formula & system & theory & average Bi–O_alc distance [Å] & average bond distance between Bi and the carboxyl O of the ligand [Å] & mean Bi–O(aqua) distance [Å] & number of H-bonds donated to outer-shell waters & no. of H-bonds accepted from outer H₂O \\
\hline
[Bi(C6H4O7)(H2O)3]⁻(aq) & pentagonal pyramidal, singlet, ligand bound by 1 alcohol O and 2 carboxyl O; ligand, in any protonation state: citrate & B3LYP-D4/C-PCM with 12 explicit outer waters & 2.130 & 2.423 & 2.523 & 5 & 10 \\